We ran DFT (r2SCAN) on Rh3Ca2P3 in No. 71 and found that its ωp is 2.79 eV, its rms band velocity at the Fermi level is 4.08 ×10⁵ m/s, its ρλ is 27.4 ×10⁻¹⁶ Ω m², its minimum unscreened plasma frequency is 1.88 eV, its largest principal value of ωp is 3.68 eV and its product of resistivity and electron mean free path along the most favourable axis is 16.3 ×10⁻¹⁶ Ω m².
When ordered AuIn0.8Al0.2 in No. 1 is calculated with DFT (r2SCAN), the ωp is 5.53 eV, the rms band velocity at the Fermi level is 9.03 ×10⁵ m/s, the ρλ is 15.3 ×10⁻¹⁶ Ω m², the minimum unscreened plasma frequency is 5.11 eV, the largest principal value of ωp is 6.15 eV and the product of resistivity and electron mean free path along the most favourable axis is 13.0 ×10⁻¹⁶ Ω m².
When Sn4ZnPd3Ba2 in No. 115 is calculated with DFT (r2SCAN), the ωp is 4.38 eV, the rms band velocity at the Fermi level is 6.16 ×10⁵ m/s, the ρλ is 16.4 ×10⁻¹⁶ Ω m², the minimum unscreened plasma frequency is 3.10 eV, the largest principal value of ωp is 4.90 eV and the product of resistivity and electron mean free path along the most favourable axis is 13.2 ×10⁻¹⁶ Ω m².
When GaAu14Pd in No. 38 is calculated with DFT (r2SCAN), the ωp is 5.42 eV, the rms band velocity at the Fermi level is 8.13 ×10⁵ m/s, the ρλ is 15.0 ×10⁻¹⁶ Ω m², the minimum unscreened plasma frequency is 5.24 eV, the largest principal value of ωp is 5.70 eV and the product of resistivity and electron mean free path along the most favourable axis is 14.2 ×10⁻¹⁶ Ω m².
When Sn5In2Ba2 in No. 123 is calculated with DFT (r2SCAN), the ωp is 5.18 eV, the rms band velocity at the Fermi level is 8.25 ×10⁵ m/s, the ρλ is 16.0 ×10⁻¹⁶ Ω m², the minimum unscreened plasma frequency is 4.07 eV, the largest principal value of ωp is 5.66 eV and the product of resistivity and electron mean free path along the most favourable axis is 14.1 ×10⁻¹⁶ Ω m².
We ran DFT (r2SCAN) on GaMgScY in No. 216 and found that its ωp is 2.95 eV, its rms band velocity at the Fermi level is 3.44 ×10⁵ m/s and its ρλ is 20.2 ×10⁻¹⁶ Ω m².
When PuCa5S6 in No. 12 is calculated with DFT (r2SCAN), the ωp is 1.41 eV, the rms band velocity at the Fermi level is 2.07 ×10⁵ m/s, the ρλ is 68.2 ×10⁻¹⁶ Ω m², the minimum unscreened plasma frequency is 1.32 eV, the largest principal value of ωp is 1.49 eV and the product of resistivity and electron mean free path along the most favourable axis is 53.2 ×10⁻¹⁶ Ω m².
When Y3Ge5 in No. 190 is calculated with DFT (r2SCAN), the ωp is 3.31 eV, the rms band velocity at the Fermi level is 6.63 ×10⁵ m/s, the ρλ is 30.7 ×10⁻¹⁶ Ω m², the minimum unscreened plasma frequency is 2.81 eV, the largest principal value of ωp is 3.53 eV and the product of resistivity and electron mean free path along the most favourable axis is 27.6 ×10⁻¹⁶ Ω m².
We ran DFT (r2SCAN) on La6CN2F3 in No. 12 and found that its ωp is 3.40 eV, its rms band velocity at the Fermi level is 4.86 ×10⁵ m/s, its ρλ is 22.9 ×10⁻¹⁶ Ω m², its minimum unscreened plasma frequency is 2.29 eV, its largest principal value of ωp is 3.96 eV and its product of resistivity and electron mean free path along the most favourable axis is 18.6 ×10⁻¹⁶ Ω m².
When Fe3Ni2Ir4 in C2/m is calculated with DFT (r2SCAN), the ωp is 3.43 eV, the rms band velocity at the Fermi level is 2.64 ×10⁵ m/s, the ρλ is 12.2 ×10⁻¹⁶ Ω m², the minimum unscreened plasma frequency is 2.01 eV, the largest principal value of ωp is 5.02 eV and the product of resistivity and electron mean free path along the most favourable axis is 6.09 ×10⁻¹⁶ Ω m².
When Pd5YCaP2 in No. 123 is calculated with DFT (r2SCAN), the ωp is 3.13 eV, the rms band velocity at the Fermi level is 5.86 ×10⁵ m/s, the ρλ is 30.4 ×10⁻¹⁶ Ω m², the minimum unscreened plasma frequency is 2.32 eV, the largest principal value of ωp is 3.47 eV and the product of resistivity and electron mean free path along the most favourable axis is 25.2 ×10⁻¹⁶ Ω m².
We ran DFT (r2SCAN) on Sc4Sb2PSe in No. 10 and found that its ωp is 3.55 eV, its rms band velocity at the Fermi level is 6.04 ×10⁵ m/s, its ρλ is 23.8 ×10⁻¹⁶ Ω m², its minimum unscreened plasma frequency is 3.36 eV, its largest principal value of ωp is 3.68 eV and its product of resistivity and electron mean free path along the most favourable axis is 22.8 ×10⁻¹⁶ Ω m².
When PtSbSe in No. 198 is calculated with DFT (r2SCAN), the ωp is 3.35 eV, the rms band velocity at the Fermi level is 4.45 ×10⁵ m/s and the ρλ is 21.4 ×10⁻¹⁶ Ω m².
We ran DFT (r2SCAN) on Ni5Sc6Ge in No. 71 and found that its ωp is 4.57 eV, its rms band velocity at the Fermi level is 4.48 ×10⁵ m/s, its ρλ is 11.1 ×10⁻¹⁶ Ω m², its minimum unscreened plasma frequency is 4.31 eV, its largest principal value of ωp is 4.85 eV and its product of resistivity and electron mean free path along the most favourable axis is 10.1 ×10⁻¹⁶ Ω m².
When Ag9LaCa2 in No. 166 is calculated with DFT (r2SCAN), the ωp is 3.70 eV, the rms band velocity at the Fermi level is 4.47 ×10⁵ m/s, the ρλ is 18.2 ×10⁻¹⁶ Ω m², the minimum unscreened plasma frequency is 3.48 eV, the largest principal value of ωp is 4.11 eV and the product of resistivity and electron mean free path along the most favourable axis is 15.9 ×10⁻¹⁶ Ω m².
We ran DFT (r2SCAN) on Y4InGa in P21/m and found that its ωp is 1.27 eV, its rms band velocity at the Fermi level is 2.20 ×10⁵ m/s, its ρλ is 73.9 ×10⁻¹⁶ Ω m², its minimum unscreened plasma frequency is 1.16 eV, its largest principal value of ωp is 1.34 eV and its product of resistivity and electron mean free path along the most favourable axis is 64.5 ×10⁻¹⁶ Ω m².